SiBr(CH3)3 adsorbed on the W (110) facet; r2SCAN+rVV10//rev-vdW-DF2 (remark: the same calculation in rev-vdW-DF2 missed its lab check on binding energies); harmonic Gibbs free energy of adsorption at 10 Pa and 200 °C: 0.31 eV; harmonic Gibbs free energy of adsorption at 10 Pa and 300 °C: 0.55 eV; harmonic Gibbs free energy of adsorption at 10 Pa and 400 °C: 0.78 eV
CH3OH adsorbed on Si-terminated CoSi2(111); optB88-vdW//rev-vdW-DF2 (remark: the same calculation in rev-vdW-DF2 missed its lab check on binding energies); harmonic Gibbs free energy of adsorption at 10 Pa and 200 °C: 0.62 eV; harmonic Gibbs free energy of adsorption at 10 Pa and 300 °C: 0.85 eV; harmonic Gibbs free energy of adsorption at 10 Pa and 400 °C: 1.08 eV
Al(N(CH3)2)2(Me-amd) adsorbed on Al-terminated θ-CuAl2(001), Me-amd: N,N'-dimethylacetamidinate; optB88-vdW//rev-vdW-DF2 (remark: the same calculation in rev-vdW-DF2 missed its lab check on binding energies); harmonic Gibbs free energy of adsorption at 10 Pa and 200 °C: -0.72 eV; harmonic Gibbs free energy of adsorption at 10 Pa and 300 °C: -0.31 eV; harmonic Gibbs free energy of adsorption at 10 Pa and 400 °C: 0.10 eV
CH3CCH adsorbed on Al-terminated Al3Ta(110); r2SCAN+rVV10//rev-vdW-DF2 (remark: the same calculation in rev-vdW-DF2 missed its lab check on binding energies); harmonic Gibbs free energy of adsorption at 10 Pa and 200 °C: -0.45 eV; harmonic Gibbs free energy of adsorption at 10 Pa and 300 °C: -0.19 eV; harmonic Gibbs free energy of adsorption at 10 Pa and 400 °C: 0.07 eV
Si2H6 adsorbed on the (10-12) facet of NbSi2 with Si as the terminating layer; rev-vdW-DF2 (remark: this method missed its lab check on binding energies; some starts fell apart, so it may be short-lived); harmonic Gibbs free energy of adsorption at 10 Pa and 200 °C: 0.22 eV; harmonic Gibbs free energy of adsorption at 10 Pa and 300 °C: 0.47 eV; harmonic Gibbs free energy of adsorption at 10 Pa and 400 °C: 0.72 eV
MoI3 adsorbed on tetragonal MoSi2(110) with mixed Mo/Si termination; r2SCAN+rVV10//rev-vdW-DF2 (remark: the same calculation in rev-vdW-DF2 missed its lab check on binding energies); harmonic Gibbs free energy of adsorption at 10 Pa and 200 °C: -4.05 eV; harmonic Gibbs free energy of adsorption at 10 Pa and 300 °C: -3.75 eV; harmonic Gibbs free energy of adsorption at 10 Pa and 400 °C: -3.45 eV
MoOCl2 adsorbed on the Mo (111) facet; rev-vdW-DF2 (remark: this method missed its lab check on binding energies); harmonic Gibbs free energy of adsorption at 10 Pa and 200 °C: -5.07 eV; harmonic Gibbs free energy of adsorption at 10 Pa and 300 °C: -4.77 eV; harmonic Gibbs free energy of adsorption at 10 Pa and 400 °C: -4.47 eV
Ir(EtCp)(cod) adsorbed on Si-terminated IrSi(011) (axes b < a < c), cod: 1,5-cyclooctadiene; r2SCAN+rVV10//rev-vdW-DF2 (remark: the same calculation in rev-vdW-DF2 missed its lab check on binding energies); harmonic Gibbs free energy of adsorption at 10 Pa and 200 °C: -0.17 eV; harmonic Gibbs free energy of adsorption at 10 Pa and 300 °C: 0.13 eV; harmonic Gibbs free energy of adsorption at 10 Pa and 400 °C: 0.43 eV
SiH2Br2(ads) on Si-terminated TiSi2(111), C54 phase; r2SCAN+rVV10//rev-vdW-DF2 (remark: the same calculation in rev-vdW-DF2 missed its lab check on binding energies; some starts fell apart, so it may be short-lived); harmonic Gibbs free energy of adsorption at 10 Pa and 200 °C: 0.64 eV; harmonic Gibbs free energy of adsorption at 10 Pa and 300 °C: 0.90 eV; harmonic Gibbs free energy of adsorption at 10 Pa and 400 °C: 1.15 eV
CH3CH2CH3 adsorbed on the (110) facet of Al3Ti with Al as the terminating layer; r2SCAN+rVV10//rev-vdW-DF2 (remark: the same calculation in rev-vdW-DF2 missed its lab check on binding energies); harmonic Gibbs free energy of adsorption at 10 Pa and 200 °C: 0.79 eV; harmonic Gibbs free energy of adsorption at 10 Pa and 300 °C: 1.00 eV; harmonic Gibbs free energy of adsorption at 10 Pa and 400 °C: 1.20 eV
MoCl5 adsorbate on the mixed molybdenum/nitrogen termination of beta-Mo2N(001); RPBE//rev-vdW-DF2 (remark: the same calculation in rev-vdW-DF2 missed its lab check on binding energies); harmonic Gibbs free energy of adsorption at 10 Pa and 200 °C: -3.18 eV; harmonic Gibbs free energy of adsorption at 10 Pa and 300 °C: -2.87 eV; harmonic Gibbs free energy of adsorption at 10 Pa and 400 °C: -2.56 eV
C2H6 adsorbed on Si-terminated HfSi(210) (axes b < c < a); optB88-vdW//rev-vdW-DF2 (remark: the same calculation in rev-vdW-DF2 missed its lab check on binding energies); harmonic Gibbs free energy of adsorption at 10 Pa and 200 °C: 0.60 eV; harmonic Gibbs free energy of adsorption at 10 Pa and 300 °C: 0.81 eV; harmonic Gibbs free energy of adsorption at 10 Pa and 400 °C: 1.02 eV
CH2CCH2 adsorbed on Al/Rh-terminated RhAl(110); RPBE//rev-vdW-DF2 (remark: the same calculation in rev-vdW-DF2 missed its lab check on binding energies); harmonic Gibbs free energy of adsorption at 10 Pa and 200 °C: 0.68 eV; harmonic Gibbs free energy of adsorption at 10 Pa and 300 °C: 0.95 eV; harmonic Gibbs free energy of adsorption at 10 Pa and 400 °C: 1.22 eV
AlH3(N(CH3)3) surface species on Al/Ir-terminated IrAl(110); r2SCAN+rVV10//rev-vdW-DF2 (remark: the same calculation in rev-vdW-DF2 missed its lab check on binding energies); harmonic Gibbs free energy of adsorption at 10 Pa and 200 °C: -2.92 eV; harmonic Gibbs free energy of adsorption at 10 Pa and 300 °C: -2.66 eV; harmonic Gibbs free energy of adsorption at 10 Pa and 400 °C: -2.41 eV
SiClI3 adsorbate on Ni-terminated δ-Ni2Si(100) (lattice axes b < a < c); r2SCAN+rVV10//rev-vdW-DF2 (remark: the same calculation in rev-vdW-DF2 missed its lab check on binding energies; some starts fell apart, so it may be short-lived); harmonic Gibbs free energy of adsorption at 10 Pa and 200 °C: -0.70 eV; harmonic Gibbs free energy of adsorption at 10 Pa and 300 °C: -0.42 eV; harmonic Gibbs free energy of adsorption at 10 Pa and 400 °C: -0.16 eV
CH3NH2 adsorbed on the Al/Co-terminated CoAl(110) surface; r2SCAN+rVV10//rev-vdW-DF2 (remark: the same calculation in rev-vdW-DF2 missed its lab check on binding energies; the slab's lower magnetic state isn't used); harmonic Gibbs free energy of adsorption at 10 Pa and 200 °C: -0.01 eV; harmonic Gibbs free energy of adsorption at 10 Pa and 300 °C: 0.24 eV; harmonic Gibbs free energy of adsorption at 10 Pa and 400 °C: 0.48 eV